DFT results

SrLaIr2Ga2 (P-3m1) was studied in DFT (r2SCAN), where its lattice constant a equals 4.282 Å and its lattice constant c equals 8.691 Å.
Within DFT (r2SCAN), a magnesium-on-aluminum substitution (site 4 of 6) in GaAl3N3P (Cm) (1/18 substitution) is found to have a lattice constant a of 5.653 Å, a lattice constant b of 3.264 Å, a lattice constant c of 22.04 Å, a mean distance from the doped site to its 4 nearest neighbours of 2.102 Å and a change in volume per atom of 0.762 %.